## manganese cobalt silver antimonide (Mn<sub>2</sub>CoAgSb<sub>2</sub>) [#160]
PET-OMat-S (machine-learned potential) results
K<sub>0</sub>: 88 GPa

## GaBNAs [#187]
PBE+D3(BJ) results
average volume per atom: 16 A^3/atom

## ScIn2GaN4 [P3m1], at 10 GPa
DFT-PBEsol results
calculated lowest direct bandgap: 1.030 eV

## PtIn<sub>4</sub> intermetallic [#229]
SevenNet-0 (machine-learned potential) results
K<sub>0</sub>: 68 GPa

## Na<sub>2</sub>ClF [#123]
DFT-PBE results
elastic stiffness coefficient c<sub>33</sub>: 63.02 GPa
elastic stiffness coefficient c<sub>44</sub>: 14.83 GPa
ν (Hill average): 0.244
aggregate compressional wave velocity V<sub>P</sub>: 4.910 km/s
transverse elastic wave velocity in the polycrystal: 2.857 km/s
Debye temperature Θ<sub>D</sub> from the average sound velocity: 355.3 K

## GeSiCSn [#160], +2% uniaxial strain along [0001]
DFT-PBEsol results
DOS within ~0.2 eV of E<sub>F</sub>: 0.067 states/eV per atom
strain energy: 4.615 meV per atom
uniaxial normal stress (compression negative): 4.006 GPa

## MgCoGeO<sub>4</sub> [#74]
rigid-ion Morse (force field) results
remark: without LO-TO splitting
highest Γ-point phonon frequency: 835 cm-1

## chromium tantalum silicide (Cr<sub>4</sub>Ta<sub>4</sub>Si<sub>7</sub>) [#139]
DFT-PBE results
maximum spin magnetic moment on a single atom: 0.000 Bohr magnetons

## CuAu-type InGaAs<sub>2</sub>
PW91 results
average volume per atom: 27 A^3/atom

## Ga<sub>4</sub>TeSe<sub>3</sub> [#156], +1% biaxial strain in the (0001) plane, other dimensions held
PBE+D3(BJ) results
harmonic mean of the directional hole effective masses: 0.119 mₑ
strain energy: 1.524 meV per atom
mean biaxial stress (tension positive): 1.054 GPa

## ZrSn<sub>2</sub>STe<sub>4</sub>Se, two-dimensional crystal
revPBE results
remark: doubtful: it includes the strain energy of another functional's geometry
formation energy per atom: -0.4 eV atom⁻¹

## tetragonal ZrO<sub>2</sub>, -0.5% uniaxial strain along [001]
LAK results
effective mass of electrons: 0.86 mₑ